DFT results

At the PBEsol level, Ti2AlSn (I-4m2, no. 119) shows a minimum optical phonon frequency ω_min at the Γ point (imaginary modes negative) of 146.0 1/cm, a phonon contribution to the basal-plane electrical resistivity at room temperature of 27.75 μΩ-cm, a c-axis resistivity due to electron-phonon scattering at room temperature of 29.08 μΩ-cm, an electron-phonon coupling strength λ of 0.293 and a mean free path of electrons at room temperature of 5.510 nm.
At the r2SCAN+rVV10 level, CdHfN2 (I41/amd) shows a me* of 0.23 mₑ.
At the r2SCAN level, Li2InGaSe4 (I-4) (at 1.5 GPa) shows an average volume per atom of 23.9 Å³ per atom.
According to PBEsol, L12 Pt3Sn (+1% (111) biaxial strain) has a DOS near EF (about ±0.2 eV) of 0.313 states/eV per atom, a ⟨vF⟩ of 3.062 10⁵ m/s, an energy difference ΔE with respect to the unstrained lattice of 3.266 meV per atom and a mean biaxial stress (tension positive) of 3.126 GPa.
According to r2SCAN, AlGeS2 (R-3m, no. 166) (with the lattice vectors of AlSnS2) has a mean distance to the closest neighbouring atom of 2.488 angstrom and an average nearest-neighbor distance at the 2-coordinate Ge site of 2.706 angstrom.
According to r2SCAN+rVV10, NaSnI3 (Cmc21) has a me* of 0.54 mₑ.
According to HSE06, K3TeH (Pm-3m) has a formation energy from the elements of -0.78 eV per atom.
According to r2SCAN, lithium niobite (LiNbO2) (+1.6% (11-20) biaxial strain) has an energy difference ΔE with respect to the unstrained lattice of 5.021 meV per atom and a mean biaxial stress (tension positive) of 5.549 GPa.
According to MACE-MPA-0 (machine-learned potential), LaPtN (P42/mmc, no. 131) has an average volume per atom of 18.5 Å³ per atom.
At the HSE06 level, Mo3WN4 (P-6m2, no. 187) (-1.6% axial strain in the [11-20] direction) shows a DOS near EF (about ±0.2 eV) of 0.368 states/eV per atom, an energy difference ΔE with respect to the unstrained lattice of 4.775 meV per atom and a uniaxial stress (tension positive) of -9.991 GPa.
At the HSE06 level, ZnAs2 (I4122) shows a theoretical band gap Eg of 1.09 eV. Experiment gives ZnAs2 (P21/c) a band gap of 0.9 eV (298 K).
At the HSE06 level, BaCaIn2N2 (Imma, no. 74) shows a theoretical band gap Eg of 0.00 eV.